First-principles data

* bixbyite yttrium(III) oxide, F$_{\mathrm{O}}$–Si$_{\mathrm{Y}}$ pair, charge 0, on the Y site with 6 O at 2.25 to 2.33 Å: r²SCAN net Bader charge of one yttrium atom located 3.4 Å from the centre of the defect 2.21 e, q$_{Bader}$(Y) averaged over 2 atoms 3.7 Å from the defect center 2.21 e, q$_{Bader}$(O) averaged over 2 atoms 3.8 Å from the defect center -1.46 e, net Bader charge of one yttrium atom located 3.9 Å from the centre of the defect 2.21 e, net Bader charge of one oxygen atom located 4.1 Å from the centre of the defect -1.47 e, net Bader charge of one yttrium atom located 4.2 Å from the centre of the defect 2.17 e